gas-phase dissociation AlH2(OMe)⁺ → AlH2 + OCH3⁺ (rearranged) by ωB97M-V//ωB97X-D3(BJ) (remark: not checked against measurements) → dissociation energy at 0 K 2.34 eV
gas-phase reaction Al(iPr-fmd)3 → Al(iPr-fmd)2 + iPr-fmd, iPr-fmd: N,N'-diisopropylformamidinato by a collision-limit estimate on r2SCAN-D4//PBE0-D3(BJ) (remark: not checked against measurements) → log10 of an upper bound on the high-pressure rate constant in s⁻¹ (200 °C) -25.5, log10 of an upper bound on the high-pressure rate constant in s⁻¹ (300 °C) -17.0, log10 of an upper bound on the high-pressure rate constant in s⁻¹ (400 °C) -11.1
unsupported (101) nanosheet comprising 6 cationic layers of t-HfO₂ (P42/nmc), indexed on a 3.6 × 3.6 × 5.2 Å cell, bare, doped with 1 La for Hf and 1 F for O per 45 Å² cell, dopants in the second cation layer by LDA on r2SCAN+rVV10 geometries (remark: not checked against measurements; the doped film is only metastable) → solution energy (taking up hexagonal La2O3 and HF and giving off monoclinic HfO2 and H2O) -1.380 eV per La, change on doping in the vacuum-level step (face near the dopants minus far face) 0.36 eV
beta-silicon nitride, Agᵢ, growth conditions chosen to minimise the dopant's formation energy, Ag chemical potential 0 eV referenced to the element by r2SCAN with HSE06 band edges (remark: a lower state may be missing; not checked against measurements) → formation energy with Fermi level at valence band top (charge +1) 0.22 eV, formation energy with Fermi level at valence band top (charge 0) 4.69 eV, formation energy with Fermi level at valence band top (charge -1) 9.34 eV, formation energy with Fermi level at valence band top (charge -2) 14.72 eV, formation energy with Fermi level at valence band top (charge -3) 19.99 eV, formation energy with Fermi level in mid gap 3.11 eV
gas-phase SiCl₂(NH₂) fragmenting into SiCl(NH₂) and atomic chlorine by r2SCAN-D4//ωB97X-D3(BJ) (remark: not checked against measurements) → bond dissociation energy at 0 K 3.00 eV
amorphous InGaZnO4 of low density (4.75 g/cm³), H atom (neighbours Ga at 1.57 Å (which has 3 O), Zn at 2.08 Å (4 O); nearest O at 2.43 and 2.77 Å) at an O vacancy holding one H (charge -1; as H on metal; the missing O was bonded to 2 In, 1 Ga and 1 Zn; nearest metals Zn at 2.1 Å, Ga at 2.2 Å, In at 2.6 Å, Ga at 3.2 Å and In at 3.2 Å) by r2SCAN (remark: such values missed their lab check, which had only other elements; a learned potential made the glass; it may ionize in a larger cell; metals trap two of the electrons, and in HSE06 such forms are almost never as stable as charge +1; includes a lasting rearrangement of the glass) → quadrupole coupling C_Q of ²H 0.081 MHz, field-gradient asymmetry η 0.11
Al-doped polar orthorhombic Hf₀.₅Zr₀.₅O₂ (Pca2₁) with Al on 6.25% of cation sites and charge-compensating vacancies on 1.56% of O sites, (111) film, +2% biaxial strain, Hf₁₅Zr₁₅Al₂O₆₃ SQS cell, homogeneous polarization switching via the tetragonal phase by HSE06 on r2SCAN+rVV10 geometries (remark: the tetragonal structure is distorted) → calculated band gap (at the transition state) 5.31 eV
Σ43 (335)[1-10] symmetric tilt grain boundary in fcc Rh by PBEsol (remark: the same calculation in r2SCAN missed its lab check; a lower structure may exist; may depend on the cell's size) → grain boundary energy 1.332 J/m²
otherwise Cl-covered Si(001)-2×1, reaction H2O(g) → OH* + H* (dissociative adsorption) at the two atoms of one dimer (bare Si and bare Si), 2.36 nm² cell by r2SCAN+rVV10 (remark: this method missed its lab check on barriers) → activation barrier (from the adsorbed state) 0.42 eV, transition-state energy (relative to the separated reactants) -0.80 eV, reverse barrier 2.14 eV
P42/nmc tetragonal modification of ZrO₂, in-plane lattice fixed to the polar phase's (001) plane at 0% biaxial strain, most stable orientation of this phase by r2SCAN+rVV10 → mean Born effective charge of Zr 5.43 e, mean Born effective charge of O -2.72 e
SiGe model cluster Si(SiH₃)₂(OH)-GeH₃ at the third transition state of its silicon–germanium bond cleavage by HF in aqueous medium, 3 further explicit waters, etchant at 1 mol/L, associative path; at this point: 2 H transfers by B3LYP-D4/C-PCM → Si-Ge distance (bond to the leaving group) 4.167 Å, magnitude of the imaginary frequency 1147 cm-1
one H atom on free-standing monolayer h-BN with a four-atom hole (one N and its three neighbours) whose 6 rim atoms are replaced by O, at the saddle point for passage through the sheet by r2SCAN+rVV10 → distance from the sheet's mid-plane 0.00 Å, Bader charge of H 0.02 e, magnetic moment in the PAW sphere of H 0.39 μB, shortest distance from the guest H to the sheet's O 2.55 Å, shortest distance from the guest H to the sheet's B 2.92 Å, largest displacement of an atom of the sheet 0.01 Å